Calculated properties

r²SCAN gives Hg$_2$F$_5$ in P-1 a hole mass (at 4° from [110]) of 3.5 m_e and a hole mass (at 19° from [1−11]) of 7.1 m_e.
r²SCAN predicts that AuIrBa$_2$Ge in P4/nmm has a volume of 31.1 Å³ per atom.